Within r²SCAN, sodium aluminum molybdate (No. 164) is found to have a Bader partial charge averaged over Na sites of 0.91 e, a Bader partial charge averaged over Al sites of 2.62 e, a Bader partial charge averaged over Mo sites of 2.77 e and a Bader partial charge averaged over O sites of -1.13 e.